Computed values

r²SCAN predicts that a Ga atom (bonded to 4 O; 3.77 Å from the defect) at an O vacancy (charge 0; the missing O was bonded to 2 Ga and 1 Zn; nearest metals Ga at 1.5 Å, Ga at 1.6 Å, Zn at 1.9 Å, Ga at 3.5 Å and Zn at 3.5 Å) in amorphous In-Ga-Zn oxide (In:Ga:Zn = 1:3:2) (remark: not checked against measurements; a learned potential made the glass; with the core hole its sign may differ) has a Ga 1s binding energy shift without final-state effects, relative to the Ga average in the defect-free film of -0.01 eV and a change in the atom's initial-state Ga 1s binding energy on introducing the defect of -0.09 eV. r²SCAN gives a Ga atom (bonded to 5 O; 3.51 Å from the defect) at an O vacancy (charge +2; the missing O was bonded to 3 Ga and 1 Zn; nearest metals Ga at 2.4 Å, Ga at 2.4 Å, Ga at 2.5 Å, Zn at 2.7 Å and Zn at 3.0 Å) in amorphous Ga-Zn oxide (Ga:Zn = 2:1) (remark: not checked against measurements; a learned potential made the glass; includes a lasting rearrangement of the glass; without the cell's charged background, about 0.2 eV higher per unit of positive charge; with the core hole its sign may differ) a Ga 1s binding energy shift without final-state effects, relative to the Ga average in the defect-free film of 0.20 eV and a change in the atom's initial-state Ga 1s binding energy on introducing the defect of 0.18 eV. r²SCAN predicts that a Ga atom (bonded to 4 O; 3.27 Å from the defect) at an O vacancy holding two H (charge +2; as one H on metal and a hydroxyl; the missing O was bonded to 3 Ga; nearest metals Ga at 1.8 Å, Ga at 1.9 Å, Ga at 2.3 Å, Ga at 3.0 Å and Ga at 3.7 Å) in Ga2O3 in the amorphous phase (remark: not checked against measurements; a learned potential made the glass; without the cell's charged background, about 0.2 eV higher per unit of positive charge; with the core hole its sign may differ) has a Ga 1s binding energy shift without final-state effects, relative to the Ga average in the defect-free film of 0.56 eV and a change in the atom's initial-state Ga 1s binding energy on introducing the defect of 0.13 eV. r²SCAN predicts that a Ga atom (bonded to 4 O; to 5 O without the defect; 3.91 Å from the defect) at an O vacancy (charge 0; the missing O was bonded to 2 In and 2 Zn; nearest metals In at 1.6 Å, In at 1.8 Å, Zn at 2.3 Å, Zn at 2.5 Å and Zn at 3.2 Å) in amorphous indium gallium zinc oxide with an atomic ratio of In:Ga:Zn = 3:1:1 (remark: not checked against measurements; a learned potential made the glass; includes a lasting rearrangement of the glass; with the core hole its sign may differ) has a Ga 1s binding energy shift without final-state effects, relative to the Ga average in the defect-free film of 0.48 eV and a change in the atom's initial-state Ga 1s binding energy on introducing the defect of 0.46 eV. r²SCAN predicts that a Ga atom (bonded to 5 O; 2.56 Å from the defect) at interstitial H (charge +1; as a hydroxyl; nearest metals Ga at 2.5 Å, Ga at 2.6 Å, Ga at 2.6 Å, Ga at 2.7 Å and Ga at 3.3 Å) in amorphous Ga-Zn-O with Ga:Zn = 5:1 (remark: not checked against measurements; a learned potential made the glass; includes a lasting rearrangement of the glass; without the cell's charged background, about 0.2 eV higher per unit of positive charge; with the core hole its sign may differ) has a Ga 1s binding energy shift without final-state effects, relative to the Ga average in the defect-free film of 0.22 eV and a change in the atom's initial-state Ga 1s binding energy on introducing the defect of -0.09 eV. r²SCAN predicts that a Ga atom (bonded to 4 O; 3.15 Å from the defect) at interstitial H (charge -1; as H on metal; nearest metals Ga at 1.8 Å, In at 2.0 Å, In at 2.7 Å, Ga at 3.2 Å and In at 3.4 Å) in amorphous In-Ga-O with In:Ga = 1:2 (remark: not checked against measurements; a learned potential made the glass; usually not the lowest form at this charge; without the cell's charged background, about 0.2 eV higher per unit of positive charge; with the core hole its sign may differ) has a Ga 1s binding energy shift without final-state effects, relative to the Ga average in the defect-free film of 0.24 eV and a change in the atom's initial-state Ga 1s binding energy on introducing the defect of -0.02 eV. r²SCAN predicts that a Ga atom (bonded to 5 O; 2.74 Å from the defect) at interstitial H (charge +1; as a hydroxyl; nearest metals Ga at 2.5 Å, In at 2.6 Å, Ga at 2.6 Å, Ga at 2.7 Å and In at 2.8 Å) in amorphous In-Ga oxide (In:Ga = 1:5) (remark: not checked against measurements; a learned potential made the glass; without the cell's charged background, about 0.2 eV higher per unit of positive charge; with the core hole its sign may differ) has a Ga 1s binding energy shift without final-state effects, relative to the Ga average in the defect-free film of 0.27 eV and a change in the atom's initial-state Ga 1s binding energy on introducing the defect of 0.03 eV. r²SCAN gives a Ga atom (bonded to 5 O; 3.45 Å from the defect) at interstitial H (charge +1; as a hydroxyl; nearest metals Zn at 2.5 Å, Zn at 2.5 Å, Ga at 2.5 Å, In at 2.7 Å and In at 3.2 Å) in amorphous In-Ga-Zn oxide (In:Ga:Zn = 2:1:2) (remark: not checked against measurements; a learned potential made the glass; without the cell's charged background, about 0.2 eV higher per unit of positive charge; with the core hole its sign may differ) a Ga 1s binding energy shift without final-state effects, relative to the Ga average in the defect-free film of 0.12 eV and a change in the atom's initial-state Ga 1s binding energy on introducing the defect of 0.05 eV. r²SCAN gives a Ga atom (bonded to 4 O; 3.91 Å from the defect) at an O vacancy (charge +2; the missing O was bonded to 4 In; nearest metals In at 2.2 Å, In at 2.4 Å, In at 2.7 Å, In at 2.8 Å and In at 3.5 Å) in amorphous indium gallium zinc oxide with an atomic ratio of In:Ga:Zn = 10:1:1 (remark: not checked against measurements; a learned potential made the glass; without the cell's charged background, about 0.2 eV higher per unit of positive charge; with the core hole its sign may differ) a Ga 1s binding energy shift without final-state effects, relative to the Ga average in the defect-free film of 0.08 eV and a change in the atom's initial-state Ga 1s binding energy on introducing the defect of 0.04 eV. r²SCAN predicts that a Ga atom (bonded to 4 O; 3.11 Å from the defect) at an O vacancy with one H 2.3 Å away (charge -1; as H on metal; the missing O was bonded to 1 Ga and 3 Zn; the metals nearest to the vacant site are Zn at 1.3 Å, Ga at 1.5 Å, Zn at 2.0 Å, Zn at 2.4 Å and Zn at 3.5 Å) in amorphous Ga-Zn-O with Ga:Zn = 1:5 (remark: not checked against measurements; a learned potential made the glass; metals trap two of the electrons, and in HSE06 such forms are almost never as stable as charge +1; without the cell's charged background, about 0.2 eV higher per unit of positive charge; with the core hole its sign may differ) has a Ga 1s binding energy shift without final-state effects, relative to the Ga average in the defect-free film of -0.04 eV and a change in the atom's initial-state Ga 1s binding energy on introducing the defect of 0.11 eV. r²SCAN gives a Ga atom (bonded to 4 O; 3.52 Å from the defect) at an O vacancy (charge 0; the missing O was bonded to 2 Ga and 1 Zn; nearest metals Ga at 1.4 Å, Zn at 1.8 Å, Ga at 2.0 Å, Zn at 3.1 Å and Zn at 3.2 Å) in amorphous Ga-Zn-O with Ga:Zn = 1:1 (remark: not checked against measurements; a learned potential made the glass; with the core hole its sign may differ) a Ga 1s binding energy shift without final-state effects, relative to the Ga average in the defect-free film of -0.25 eV and a change in the atom's initial-state Ga 1s binding energy on introducing the defect of 0.04 eV. r²SCAN predicts that a Ga atom (bonded to 4 O; 3.87 Å from the defect) at interstitial H (charge -1; as H on metal; nearest metals Zn at 1.6 Å, Zn at 1.8 Å, Ga at 3.2 Å, Ga at 3.4 Å and Zn at 3.5 Å) in amorphous Ga-Zn oxide (Ga:Zn = 1:2) (remark: not checked against measurements; a learned potential made the glass; usually not the lowest form at this charge; includes a lasting rearrangement of the glass; without the cell's charged background, about 0.2 eV higher per unit of positive charge; with the core hole its sign may differ) has a Ga 1s binding energy shift without final-state effects, relative to the Ga average in the defect-free film of 0.21 eV and a change in the atom's initial-state Ga 1s binding energy on introducing the defect of -0.01 eV.